Relaxed structures from a DFT study of these cases:
- a regular As-As bond with added NH near the interface of Al2O3 on As-terminated In0.5Ga0.5As(001)
- a regular As-As bond near the interface of Al2O3 on As-terminated In0.5Ga0.5As(001)

They can include metastable forms and reference structures, such as a clean host or a free molecule. Learned potentials proposed many of the starting structures, and made any amorphous part.

A periodic cell (Al58As56Ga24H5In24NO81, charge +1, net moment 1 μB), relaxed in r2SCAN:
249
Lattice="11.849 0 0 0 11.7451 0 -0.5169 -0.4714 31.2563" pbc="T T T"
As 0.931 0.716 0.21
As 7.942 2.05 0.243
As 4.128 4.691 0.201
As 8.11 7.724 0.245
As 10.63 4.794 0.395
H 5.238 5.707 0.421
As 0.651 6.464 0.499
As 3.462 9.322 0.615
As 9.593 9.681 0.639
In 5.783 8.698 1.547
In 11.793 2.722 1.56
Ga 2.64 11.432 1.592
Ga 8.511 -0.024 1.748
In 5.71 2.905 1.676
Ga 8.992 5.907 1.847
Ga 2.61 5.681 1.903
In 11.678 8.576 1.879
As 4.096 1.265 3.009
As 10.076 1.353 3.113
As 7.376 4.382 3.106
As 4.173 7.163 3.179
As 7.244 10.136 3.215
As 1.406 4.077 3.3
As 1.385 10.097 3.295
As 10.123 7.247 3.509
Ga 8.679 2.797 4.57
In 5.643 11.625 4.641
Ga 2.839 2.68 4.669
In 5.704 5.68 4.679
Ga 2.793 8.604 4.669
In 11.577 11.577 4.661
In 11.705 5.606 4.773
Ga 8.641 8.706 4.764
As 1.416 1.245 6.126
As 7.317 1.323 6.079
As 4.109 10.112 6.149
As 4.165 4.158 6.158
As 10.013 4.186 6.165
As 1.445 7.144 6.167
As 7.283 7.172 6.162
As 10.033 10.134 6.2
In 5.759 2.73 7.641
In 11.668 2.724 7.587
Ga 2.789 5.652 7.585
Ga 8.664 5.7 7.61
In 5.702 8.643 7.623
In 11.655 8.611 7.613
Ga 2.744 11.543 7.633
Ga 8.661 11.61 7.587
As 4.137 1.266 9.107
As 10.061 1.269 9.064
As 1.408 4.215 9.055
As 7.323 4.23 9.118
As 4.138 7.106 9.064
As 10.031 7.159 9.095
As 1.395 10.07 9.118
As 7.309 10.133 9.059
Ga 8.72 2.738 10.514
Ga 2.776 2.774 10.526
In 11.627 5.643 10.523
Ga 2.779 8.552 10.517
Ga 8.648 8.665 10.526
In 5.691 5.669 10.595
In 5.74 11.552 10.585
In 11.631 11.551 10.566
As 1.404 1.328 11.98
As 7.367 1.304 12.028
As 10.071 4.143 12.02
As 1.402 7.086 11.983
As 7.275 7.199 12.013
As 4.175 9.987 11.986
As 9.998 10.115 12.042
As 4.122 4.179 12.111
Ga 8.636 5.649 13.339
Ga 2.783 11.514 13.286
In 11.625 8.565 13.368
Ga 2.702 5.653 13.535
Ga 8.703 -0.109 13.556
In -0.163 2.727 13.556
In 5.788 2.712 13.553
In 5.735 8.616 13.62
As 1.286 10.217 14.689
As 4.216 1.036 14.848
As 10.057 7.003 14.764
As 7.307 4.352 14.971
As 3.985 7.175 15.034
As 10.108 1.334 15.138
As 1.411 4.138 15.127
As 7.395 10.131 15.063
Ga 2.625 8.899 16.213
Ga 2.91 2.469 16.312
Ga 8.944 8.565 16.271
Ga 8.737 2.992 16.442
In 11.533 5.658 16.45
In 5.541 5.64 16.511
In -0.218 11.381 16.521
In 5.8 -0.154 16.614
As 0.671 7.869 17.441
As 7.023 7.593 17.464
As 4.555 3.501 17.749
As 1.967 0.593 17.803
As 7.41 1.518 17.824
H 8.537 0.502 17.852
As 10.632 9.373 17.928
H 5.416 9.58 18.177
As 9.992 4.503 18.251
As 3.125 10.191 18.3
N 5.032 10.496 18.44
H 1.104 7.631 18.872
Al 3.009 4.016 19.423
O 1.404 4.724 19.722
O 9.639 -0.234 19.752
O 6.893 5.909 19.824
O 0.04 1.987 19.934
Al -0.147 3.775 19.868
Al 6.971 7.869 19.913
Al 8.652 5.732 19.972
O 6.979 9.618 20.108
Al 1.632 1.103 20.159
Al 7.465 1.833 20.265
Al 5.538 10.877 20.348
O 8.798 7.497 20.412
O 4.37 0.438 20.452
Al 10.433 1.073 20.491
O 9.168 2.368 20.516
O 3.826 5.215 20.526
Al 8.311 10.707 20.49
O 2.739 2.569 20.567
O 6.062 2.868 20.717
O 7.063 0.202 20.804
Al 4.465 2.049 20.829
Al 5.48 5.787 20.865
Al 2.128 5.896 21.019
O 5.451 7.556 21.01
O 1.144 -0.055 21.329
O 2.636 7.567 21.372
O 11.17 3.897 21.59
O 8.756 4.987 21.604
O 0.381 6.439 21.572
Al 9.851 8.292 21.664
O -0.303 8.943 21.828
O 9.114 9.914 21.866
O 4.75 10.067 21.901
Al 9.358 3.356 22.016
Al 4.156 8.371 21.963
O 10.518 0.793 22.273
O 6.246 5.192 22.4
Al 1.088 7.9 22.363
Al 0.654 10.44 22.382
O 4.382 2.775 22.516
Al 6.175 3.397 22.47
O 1.994 4.846 22.497
O 7.787 2.574 22.586
Al 0.186 5.052 22.624
Al 2.72 3.323 22.87
Al 7.943 5.943 22.922
O 9.312 7.198 22.988
O 1.94 9.432 23.012
Al 9.738 10.889 23.203
Al 11.423 1.893 23.341
O 1.244 2.503 23.332
Al 4.808 11.022 23.469
O 5.893 0.81 23.679
O 10.097 3.038 23.677
O 4.123 7.748 23.668
O 11.406 10.758 23.813
O 8.471 0.07 23.978
Al 7.474 1.528 23.995
O 3.546 0.558 24.082
O 1.244 7.33 24.061
O 7.109 7.109 24.207
O 6.141 3.188 24.303
O -0.397 5.207 24.313
O 6.139 10.069 24.311
Al 4.65 1.966 24.435
O 8.318 4.888 24.381
Al 2.601 8.6 24.532
O 9.067 9.483 24.509
Al 8.826 7.761 24.62
O 3.237 3.348 24.657
Al 5.407 7.217 24.749
O 3.779 10.004 24.789
Al 9.965 4.336 24.91
Al 7.717 10.488 24.922
O -0.027 1.417 25.007
Al 6.695 4.657 25.121
Al 1.512 2.409 25.241
O 5.134 5.516 25.26
Al 0.823 6.135 25.307
Al -0.131 -0.272 25.394
Al 3.034 -0.274 25.63
O 7.902 1.689 25.795
Al 3.628 4.662 25.837
O 2.477 5.922 25.927
O 9.589 6.99 25.944
Al 5.321 9.884 25.93
O 1.369 10.761 25.905
O 4.958 1.985 26.249
O 2.474 1.319 26.272
O 0.968 3.697 26.262
O 5.331 8.127 26.277
O 2.258 8.46 26.293
O 9.86 3.481 26.45
O 10.32 0.058 26.473
Al 9.532 1.688 26.596
O 7.115 10.273 26.555
Al 6.568 2.341 26.772
O 6.82 4.107 26.76
O 4.416 11.123 26.847
O 0.309 6.741 26.896
Al 10.594 7.576 27.24
O 11.161 9.273 27.243
Al 1.158 9.577 27.316
Al 3.51 2.051 27.531
O 3.532 3.873 27.456
Al 2.157 7.006 27.46
Al 1.105 3.669 27.995
Al 5.216 7.641 28.013
Al 10.639 10.84 27.981
O 3.849 6.539 28.223
Al 7.704 10.027 28.218
Al 9.698 3.72 28.311
O 8.429 8.474 28.334
O 0.484 11.15 28.349
O 9.386 1.942 28.367
O 6.911 2.039 28.436
Al 6.762 4.866 28.353
O 6.599 6.603 28.397
O 1.866 2.143 28.616
O 1.787 8.464 28.637
Al 4.761 11.221 28.615
O 11.357 4.12 28.694
O 1.693 5.311 28.7
O 9.059 11.119 28.707
O 8.472 4.933 28.756
O 10.357 6.776 28.83
O 4.714 9.172 28.762
O 4.469 1.345 28.883
Al 3.627 4.911 28.979
O 6.559 11.179 28.976
Al 8.451 6.875 29.078
Al 8.004 0.804 29.201
O 5.435 4.115 29.227
O 2.991 11.048 29.175
Al 1.567 0.466 29.34
Al -0.073 5.751 29.344
Al 3.073 9.285 29.57
Al 5.671 2.365 29.702
H 9.498 9.426 30.467

A periodic cell (Al58As56Ga24H5In24NO81, charge +1, net moment 1 μB), relaxed in r2SCAN:
249
Lattice="11.849 0 0 0 11.7451 0 -0.5169 -0.4714 31.2563" pbc="T T T"
As 0.934 0.706 0.23
As 7.962 2.068 0.245
As 4.141 4.689 0.206
As 8.118 7.717 0.258
As 10.633 4.782 0.394
H 5.248 5.709 0.429
As 0.651 6.453 0.49
As 3.479 9.323 0.638
As 9.605 9.672 0.643
In 11.8 2.718 1.566
In 5.8 8.691 1.553
Ga 2.652 11.431 1.606
Ga 8.527 -0.026 1.74
In 5.724 2.9 1.671
Ga 2.614 5.677 1.896
Ga 9.003 5.894 1.851
In 11.693 8.562 1.877
As 4.113 1.26 3.007
As 10.087 1.343 3.114
As 7.386 4.37 3.109
As 4.184 7.151 3.176
As 7.263 10.131 3.213
As 1.42 4.07 3.297
As 1.395 10.083 3.298
As 10.136 7.237 3.507
Ga 8.688 2.783 4.569
In 5.657 11.615 4.631
Ga 2.853 2.669 4.662
In 5.711 5.667 4.677
Ga 2.805 8.589 4.665
In 11.586 11.562 4.658
In 11.715 5.593 4.766
Ga 8.655 8.695 4.759
As 1.433 1.227 6.117
As 7.329 1.303 6.076
As 4.128 10.098 6.136
As 4.178 4.139 6.154
As 10.027 4.171 6.157
As 1.458 7.124 6.16
As 7.299 7.156 6.154
As 10.048 10.115 6.197
In 5.771 2.708 7.634
In 11.684 2.707 7.571
Ga 2.799 5.628 7.575
Ga 8.68 5.682 7.599
In 5.721 8.631 7.608
In 11.667 8.587 7.604
Ga 2.763 11.522 7.619
Ga 8.675 11.589 7.579
As 10.075 1.253 9.045
As 1.421 4.19 9.048
As 4.15 7.093 9.036
As 4.154 1.239 9.099
As 7.342 4.208 9.103
As 10.051 7.13 9.09
As 1.416 10.044 9.098
As 7.338 10.1 9.055
Ga 2.783 2.737 10.513
Ga 8.745 2.722 10.499
In 11.643 5.615 10.523
Ga 2.789 8.518 10.5
Ga 8.674 8.629 10.529
In 11.65 11.53 10.527
In 5.708 5.661 10.555
In 5.769 11.524 10.564
As 1.396 1.298 11.967
As 7.402 1.273 12.001
As 10.091 4.114 12.021
As 1.422 7.054 11.979
As 7.297 7.148 12.005
As 4.199 9.954 11.952
As 10.057 10.077 12.02
As 4.12 4.185 12.059
Ga 2.774 11.454 13.23
Ga 8.653 5.603 13.357
In -0.174 8.54 13.388
Ga 8.787 -0.124 13.508
In 5.824 2.756 13.452
Ga 2.701 5.606 13.542
In -0.158 2.695 13.573
In 5.717 8.543 13.581
As 4.144 1.139 14.706
As 1.377 10.152 14.72
As 10.073 6.985 14.755
As 7.466 10.048 14.942
As 7.354 4.252 14.983
As 4.018 7.096 15.032
As 10.144 1.273 15.163
As 1.408 4.102 15.153
In 6 0.087 16.117
Ga 9.003 8.556 16.288
Ga 2.672 8.785 16.263
Ga 2.909 2.435 16.37
Ga 8.755 2.89 16.524
In 5.598 5.557 16.487
In 11.47 5.586 16.465
In -0.125 11.34 16.533
As 7.027 7.566 17.385
As 0.652 7.793 17.442
As 2.084 0.487 17.839
As 4.559 3.484 17.781
H 8.463 0.328 17.866
As 7.371 1.38 17.907
As 10.673 9.369 17.937
As 9.891 4.467 18.247
H 5.532 9.973 18.162
As 3.108 9.929 18.44
H 1.065 7.551 18.878
N 4.931 9.794 18.967
Al 2.985 4.021 19.44
Al 6.165 8.182 19.612
O 1.356 4.701 19.732
O 9.645 -0.278 19.773
Al -0.204 3.754 19.848
O 0.021 1.961 19.931
Al 8.597 5.955 19.961
O 6.823 6.314 19.952
Al 1.614 1.092 20.147
O 9.436 7.415 20.248
O 7.041 9.537 20.258
O 4.499 0.438 20.376
Al 7.455 1.772 20.447
Al 10.422 1.04 20.511
O 9.162 2.332 20.522
O 2.734 2.542 20.544
O 3.776 5.224 20.542
Al 5.566 10.813 20.54
Al 8.37 10.615 20.564
O 6.052 2.864 20.714
Al 4.461 2.039 20.797
Al 5.381 5.941 20.937
O 7.125 0.121 20.956
Al 2.049 5.877 21.033
O 5.066 7.673 20.986
O 1.223 -0.055 21.364
O 2.502 7.539 21.4
O 8.635 5 21.536
O 11.116 3.894 21.572
Al 9.994 8.227 21.642
O 0.304 6.416 21.658
O -0.214 8.972 21.89
O 9.218 9.847 21.906
Al 9.319 3.403 21.97
O 4.693 10.124 22.025
Al 3.883 8.5 22.066
O 10.542 0.756 22.288
O 6.17 5.241 22.404
Al 1.052 7.855 22.437
Al 0.744 10.435 22.414
O 7.742 2.553 22.531
O 4.356 2.753 22.506
Al 6.129 3.436 22.453
O 1.948 4.814 22.504
Al 0.14 5.002 22.648
Al 2.698 3.304 22.883
Al 7.905 5.971 22.89
O 9.28 7.197 22.976
O 2.075 9.398 23
Al 9.785 10.834 23.239
Al 11.385 1.886 23.36
O 1.215 2.491 23.358
Al 4.812 11.042 23.567
O 5.896 0.816 23.729
O 10.051 3.045 23.651
O 4.062 7.749 23.73
O -0.375 10.755 23.845
O 8.501 0.054 23.978
Al 7.494 1.511 23.971
O 3.546 0.57 24.136
O 7.084 7.112 24.221
O 1.189 7.388 24.155
O 6.12 3.222 24.281
O 8.291 4.895 24.346
O 11.436 5.189 24.341
Al 4.652 1.989 24.448
O 6.151 10.078 24.369
Al 8.818 7.754 24.61
Al 2.603 8.598 24.618
O 9.088 9.478 24.554
O 3.222 3.357 24.664
Al 5.386 7.238 24.769
Al 9.925 4.342 24.898
O 3.784 10.014 24.865
O -0.074 1.444 25.048
Al 7.739 10.494 24.956
Al 6.674 4.686 25.107
Al 1.492 2.419 25.262
O 5.111 5.534 25.283
Al -0.118 -0.26 25.427
Al 0.791 6.125 25.354
Al 3.04 -0.258 25.686
O 7.912 1.702 25.772
Al 3.608 4.673 25.848
O 9.586 6.987 25.943
O 1.378 10.767 25.948
O 2.458 5.936 25.952
Al 5.341 9.899 25.988
O 2.459 1.337 26.303
O 4.958 2.017 26.261
O 0.97 3.717 26.281
O 5.339 8.138 26.308
O 9.852 3.492 26.44
O 2.262 8.469 26.368
O 10.312 0.045 26.489
Al 9.546 1.691 26.581
O 7.133 10.296 26.594
O 6.83 4.122 26.743
Al 6.581 2.356 26.756
O 4.436 11.157 26.889
O 0.291 6.735 26.95
Al 10.568 7.585 27.255
O 11.159 9.274 27.278
Al 1.152 9.583 27.369
O 3.522 3.885 27.471
Al 2.149 7.005 27.507
Al 3.515 2.066 27.551
Al 1.111 3.679 28.015
Al 5.217 7.648 28.037
Al 10.636 10.844 28.004
Al 9.699 3.727 28.3
Al 6.766 4.872 28.341
O 3.85 6.548 28.251
Al 7.709 10.036 28.256
O 9.394 1.947 28.355
O 6.917 2.041 28.422
O 6.6 6.608 28.412
O 8.429 8.478 28.351
O 0.479 11.159 28.376
O 1.866 2.155 28.645
O 11.355 4.133 28.693
O 1.697 5.322 28.717
O 1.772 8.465 28.694
O 9.064 11.126 28.741
Al 4.766 11.238 28.654
O 8.471 4.932 28.757
O 10.336 6.784 28.847
O 4.715 9.181 28.786
O 4.47 1.361 28.907
Al 3.637 4.916 28.994
O 6.562 11.187 29.015
Al 8.443 6.876 29.094
Al 8.015 0.82 29.203
O 5.445 4.122 29.223
O 2.99 11.056 29.199
Al -0.078 5.771 29.326
Al 1.567 0.476 29.364
Al 3.076 9.291 29.597
Al 5.69 2.377 29.7
H 9.513 9.406 30.47

A periodic cell (Al58As56Ga24H5In24NO81, charge +1, net moment 1 μB), relaxed in r2SCAN:
249
Lattice="11.849 0 0 0 11.7451 0 -0.5169 -0.4714 31.2563" pbc="T T T"
As 0.917 0.724 0.225
As 4.134 4.706 0.217
As 7.952 2.065 0.26
As 8.115 7.738 0.261
As 10.647 4.832 0.409
H 5.244 5.727 0.415
As 0.671 6.497 0.512
As 3.464 9.344 0.642
As 9.6 9.696 0.643
In 11.802 2.749 1.561
In 5.791 8.717 1.552
Ga 2.643 11.461 1.601
In 5.718 2.931 1.687
Ga 8.523 -0.003 1.752
Ga 2.622 5.709 1.914
Ga 9.002 5.935 1.86
In 11.69 8.608 1.886
As 4.1 1.297 3.006
As 10.085 1.382 3.109
As 7.386 4.411 3.107
As 4.186 7.189 3.182
As 7.251 10.166 3.209
As 1.415 4.104 3.298
As 1.393 10.129 3.303
As 10.134 7.281 3.512
Ga 8.689 2.828 4.565
In 5.652 11.66 4.629
Ga 2.848 2.714 4.667
In 5.716 5.712 4.682
Ga 2.807 8.637 4.666
In 11.586 11.615 4.661
In 11.718 5.638 4.766
Ga 8.65 8.746 4.759
As 1.422 1.286 6.118
As 7.32 1.359 6.065
As 4.169 4.197 6.15
As 10.02 4.225 6.149
As 4.12 10.152 6.133
As 1.454 7.181 6.154
As 7.29 7.217 6.152
As 10.036 10.176 6.192
Ga 8.666 -0.089 7.576
In 5.765 2.767 7.627
In 11.675 2.771 7.574
Ga 2.795 5.694 7.574
Ga 8.675 5.744 7.588
In 5.717 8.696 7.611
In 11.665 8.652 7.593
Ga 2.756 11.583 7.613
As 10.059 1.325 9.041
As 1.408 4.267 9.04
As 4.136 7.169 9.036
As 4.137 1.31 9.083
As 7.33 4.279 9.083
As 10.045 7.2 9.068
As 1.4 10.122 9.085
As 7.322 10.179 9.053
In 11.641 -0.136 10.524
Ga 2.77 2.813 10.501
Ga 8.726 2.803 10.492
In 5.702 5.73 10.541
In 11.631 5.696 10.515
Ga 2.773 8.61 10.492
Ga 8.68 8.709 10.506
In 5.747 -0.135 10.563
As 4.158 10.059 11.947
As 1.373 1.395 11.954
As 7.374 1.374 11.988
As 10.079 4.198 12.01
As 4.119 4.251 12.037
As 1.399 7.151 11.964
As 7.31 7.218 11.968
As 10.044 10.16 12.002
Ga 2.768 -0.151 13.254
Ga 8.664 5.698 13.353
In -0.188 8.641 13.388
Ga 8.745 -0.045 13.475
In 5.799 2.823 13.483
Ga 2.688 5.679 13.481
In 5.742 8.647 13.501
In -0.173 2.792 13.574
As 4.108 1.273 14.727
As 1.308 10.307 14.713
As 10.046 7.102 14.776
As 7.394 10.24 14.907
As 7.334 4.378 14.982
As 3.99 7.175 14.958
As 10.102 1.356 15.12
As 1.39 4.244 15.121
H 5.382 8.69 16.141
Ga 8.93 8.741 16.199
Ga 2.652 8.947 16.195
In 5.648 -0.078 16.341
Ga 2.785 2.539 16.383
Ga 8.695 2.936 16.457
In 5.537 5.64 16.489
In 11.523 5.759 16.47
In -0.137 -0.207 16.582
N 5.596 8.828 17.125
As 6.995 7.708 17.526
As 0.701 7.98 17.476
As 4.561 3.517 17.734
H 8.432 0.34 17.753
As 2.063 0.614 17.75
As 7.334 1.385 17.805
As 10.628 9.476 17.887
As 4.242 9.919 17.882
As 9.978 4.522 18.252
H 1.109 7.754 18.916
Al 3.014 3.971 19.427
O 9.624 -0.223 19.742
O 1.411 4.689 19.748
Al -0.162 3.773 19.873
O 6.888 5.903 19.864
O 0 1.988 19.958
Al 8.645 5.708 20.009
Al 6.959 7.852 19.968
Al 1.574 1.081 20.063
O 6.922 9.645 20.113
O 4.546 0.369 20.338
Al 7.466 1.765 20.253
O 8.784 7.492 20.436
Al 10.412 1.073 20.506
O 9.14 2.356 20.533
Al 8.349 10.674 20.494
O 2.759 2.493 20.55
O 3.826 5.179 20.553
O 6.079 2.805 20.73
Al 5.655 10.858 20.681
Al 4.478 1.978 20.794
Al 5.472 5.764 20.897
O 7.158 0.168 20.986
Al 2.134 5.856 21.041
O 5.459 7.543 21.08
O 1.151 -0.099 21.266
O 2.644 7.534 21.404
O 11.153 3.887 21.6
O 8.746 4.969 21.634
O 0.39 6.412 21.6
Al 9.865 8.255 21.688
O -0.292 8.916 21.843
O 9.125 9.877 21.872
Al 9.344 3.335 22.038
Al 4.144 8.339 22.025
O 4.759 10.049 22.038
O 10.511 0.767 22.284
O 6.233 5.149 22.424
Al 1.093 7.875 22.389
Al 0.671 10.428 22.368
O 4.379 2.691 22.508
Al 6.166 3.348 22.481
O 1.991 4.795 22.514
O 7.79 2.564 22.644
Al 0.183 5.018 22.641
Al 2.721 3.265 22.867
Al 7.928 5.913 22.951
O 9.308 7.169 23.009
O 1.957 9.418 23.025
Al 9.739 10.863 23.215
O 1.247 2.449 23.346
Al 11.418 1.862 23.359
Al 4.801 10.991 23.604
O 5.891 0.768 23.734
O 10.105 3.019 23.693
O 4.114 7.725 23.722
O 11.418 10.741 23.811
O 8.48 0.038 24.011
Al 7.476 1.491 24.022
O 3.541 0.525 24.141
O 1.238 7.323 24.089
O 7.101 7.091 24.223
O 6.11 3.16 24.321
O -0.399 5.188 24.331
O 8.308 4.863 24.408
O 6.15 10.036 24.389
Al 4.644 1.943 24.468
O 9.072 9.455 24.526
Al 8.822 7.733 24.639
Al 2.591 8.583 24.573
O 3.238 3.314 24.663
Al 5.407 7.194 24.793
Al 9.962 4.314 24.927
O 3.78 9.974 24.86
O -0.036 1.392 25.031
Al 7.736 10.465 24.978
Al 6.682 4.619 25.138
Al 1.51 2.377 25.259
O 5.129 5.491 25.287
Al 0.818 6.115 25.328
Al -0.136 -0.301 25.407
Al 3.027 -0.3 25.693
O 7.898 1.663 25.817
Al 3.617 4.633 25.849
O 2.472 5.899 25.945
O 1.361 10.731 25.931
O 9.58 6.966 25.967
Al 5.339 9.854 26.009
O 2.465 1.296 26.31
O 4.951 1.964 26.282
O 0.971 3.672 26.274
O 5.343 8.095 26.324
O 2.249 8.434 26.329
O 10.312 0.026 26.488
O 9.86 3.457 26.465
Al 9.533 1.663 26.612
O 7.132 10.255 26.611
Al 6.564 2.314 26.796
O 6.819 4.078 26.778
O 0.3 6.719 26.913
O 4.427 11.11 26.893
Al 10.585 7.55 27.263
O 11.152 9.248 27.27
Al 1.146 9.549 27.349
O 3.524 3.854 27.475
Al 2.148 6.976 27.492
Al 3.506 2.033 27.566
Al 1.105 3.653 28.008
Al 10.635 10.819 28.003
Al 5.215 7.613 28.058
Al 9.699 3.699 28.324
O 3.844 6.518 28.25
Al 7.708 10.005 28.277
O 9.389 1.921 28.383
Al 6.763 4.841 28.371
O 6.599 6.577 28.433
O 8.431 8.45 28.366
O 0.479 11.128 28.371
O 6.91 2.009 28.457
O 1.865 2.13 28.642
O 11.357 4.096 28.709
O 1.687 5.296 28.713
O 1.777 8.439 28.669
O 9.063 11.103 28.742
Al 4.762 11.209 28.663
O 8.472 4.906 28.775
O 4.709 9.151 28.792
O 4.466 1.33 28.92
O 10.352 6.749 28.851
Al 3.626 4.89 28.999
O 6.558 11.156 29.029
Al 8.451 6.85 29.109
Al 8.012 0.791 29.231
O 5.434 4.091 29.24
O 2.982 11.032 29.193
Al 1.559 0.452 29.362
Al -0.081 5.727 29.371
Al 3.064 9.269 29.593
Al 5.678 2.348 29.728
H 9.513 9.426 30.472
